{"compound": "hydroxylated α-cristobalite SiO2(101) (single silanols, 4.9 OH/nm²)", "system": "band of the antisymmetric C-H stretch of CH3 bonded to N (the higher in wavenumber of 2 such; 6 modes per cell) at the reacting site after the step Ge-O-H* + Hf(NMe2)4 → Ge-O-Hf(NMe2)3* + HNMe2 (earlier: GeCl4 binds at O-H and loses Cl as HCl, then H2O replaces the grafted group's Cl with OH, releasing HCl (three times)), cell area 1.6 nm²", "method": "rev-vdW-DF2", "remark": "not checked against measurements; the product may have lower forms", "IR intensity per cell from the dynamic dipole normal to the surface [km/mol]": 22}